Calculated properties

compound & symmetry & case & functional & remark & result \\
\hline
CH$_{2}$CHCH* → CH$_{2}$CCH* + H* on Al/Rh-terminated RhAl(110) & - & - & harmonic transition-state theory on r2SCAN+rVV10//rev-vdW-DF2 & the same calculation in rev-vdW-DF2 missed its lab check on barriers & 200 °C forward rate constant, log10(k/s⁻¹) 5.4; 300 °C forward rate constant, log10(k/s⁻¹) 6.7; 400 °C forward rate constant, log10(k/s⁻¹) 7.6; log10 of the reverse rate constant in s⁻¹ at 300 °C, per site at unit coverages 1.0 \\
InGaZnO$_{4}$ & P2/m & Se$_\text{O}$ center, Ga and Zn ordered in rows, charge +1, spin 1/2, on the O site with 2 Ga and 2 Zn at a mean 2.03 Å, about Cs symmetry, nucleus: Zn with 4 O at 1.90 to 2.03 Å and 1 Se at 2.51 Å, 2.51 Å from the atom with the most spin & PBEsol on HSE06 geometries & this charge is never the stable one; the isotropic part lacks core polarization & isotropic part of the zinc-67 hyperfine coupling -8.16 MHz; axial hyperfine parameter b(⁶⁷Zn) (where A∥ = a + 2b) 6.10 MHz \\
amorphous In-Zn oxide (In:Zn = 1:5) & - & Zn atom (bonded to 4 O; 3.50 Å from the defect) at an O vacancy holding one H (charge +1; as H on metal; the missing O was bonded to 1 In and 3 Zn; nearest metals Zn at 1.9 Å, Zn at 2.0 Å, In at 2.4 Å, Zn at 2.8 Å and Zn at 3.1 Å) & r2SCAN meta-GGA & such values missed their lab check; a learned potential made the glass & ⁶⁷Zn NQCC (C_Q) 13.9 MHz; quadrupolar asymmetry parameter η$_{Q}$ 0.44 \\
the gas-phase dissociative electron attachment e⁻ + CrO2Br → CrOBr + O⁻ & - & - & r2SCAN-D4//ωB97X-D3(BJ) & not checked against measurements; the double hybrid and the other functionals disagree & thermodynamic threshold (T = 0 K) 3.65 eV \\
transition state 1 in the aqueous-phase Zr–O scission of the ZrO$_{2}$ model cluster Zr(OH)$_{3}$-OZr(OH)$_{3}$ by HBr & - & 3 further explicit waters, etchant at 1 mol/L, its parts already together, a path on which the metal first binds the new group; at this point: Zr-Br forms & ωB97M-V/SMD//B3LYP-D4 & - & WBI of the Zr–O bond to the leaving group 0.56; IAO charge on the central Zr atom 1.77 e; IAO charge q(O) of the leaving atom -0.81 e; forming-bond Zr–Br Wiberg index 0.10 \\
pseudomorphic Os film on Mg(0001) & - & - & DFT (PBEsol) & the same calculation in r2SCAN+rVV10 missed its lab check on wetting & energy per atom to add ML 1, referenced to strain-free bulk metal (negative if wetting) 3.08 eV; energy cost per atom of growing monolayer 2 from strain-free bulk metal 0.76 eV; energy cost per atom of growing monolayer 3 from strain-free bulk metal 0.84 eV; surface energy change Δγ at 1 ML, with the film metal referenced to its bulk 5.64 J m-2; monolayer binding energy per adatom, relative to atoms in vacuum, for the first ML (> 0 if bound) 6.39 eV; overlayer-to-subsurface energy difference per atom, E$_{sub}$ − E$_{surf}$, for the first ML capped by one substrate layer -1.52 eV \\
α-cristobalite SiO2(101) with 4.9 single silanols per nm² & - & etch step (*O)3SiH + HF(g) → (*O)2SiHF + *OH (HF breaking the Si-O back bond), 1.63 nm² cell & r2SCAN+rVV10 & - & Si-F distance at the transition state (a bond that the reaction forms) 1.91 Å; O-H distance at the transition state (a bond that the reaction forms) 1.10 Å; scissile F–H bond length in the transition structure 1.29 angstrom; scissile Si–O bond length in the transition structure 1.79 angstrom; lower limit for the imaginary reaction-coordinate frequency of the activated complex 524 cm-1 \\
AlN(10-10) slab, initially bare, with F surface coverage of 2.2 atoms per square nanometre & - & 0.93 nm² surface cell & HSE06//r2SCAN+rVV10 & - & E$_{vac}$(modified) − E$_{vac}$(unmodified), each relative to the potential deep in the slab 1.19 eV \\
gaseous Mo(NMe2)2⁺ & - & quartet, cation of: bis(dimethylamido)molybdenum & B2GP-PLYP-D3(BJ)//ωB97X-D3(BJ) & the doublet is spin-contaminated, so the true gap may differ much & change in electronic energy from quartet to doublet 0.55 eV \\
Ba$_{2}$MgIr$_{4}$Ge$_{4}$ & Cmcm & r2SCAN-relaxed structure, b < a < c & r2SCAN + SOC & - & ρ₀λ product along a (constant mean free path approximation) 30.6 ×10⁻¹⁶ Ω m²; resistivity–mean free path product for transport along b, constant-λ approximation 172 ×10⁻¹⁶ Ω m²; ρλ along the c axis at constant λ 35.1 ×10⁻¹⁶ Ω m²; ρ$_{0λ}$ from the directionally averaged conductivity in the constant-mean-free-path approximation 44.8 ×10⁻¹⁶ Ω m² \\
gas-phase reaction SnClBr$_{2}$⁻ → SnBr$_{2}$⁻ + Cl & - & - & ωB97M-V//ωB97X-D3(BJ) & not checked against measurements & energy of dissociation at 0 K 4.26 eV \\
reactant complex of the gas-phase oxidative addition Ru(C2H5)Cp(CO) + SiH2Cl2 → Ru(SiH2Cl)(C2H5)CpCl(CO) & - & total electron spin 0 & ωB97X-D3(BJ) & - & entropy with respect to the infinitely separated reactants (298 K, 1 bar) -180.6 J/(mol K); ruthenium–hydrogen interatomic distance for the additional bond joining the reactants 1.60 angstrom; Ru–H Mayer BO (additional inter-reactant bond) 0.61; q$_{Hirshfeld}$ (first reactant fragment) 0.22 e \\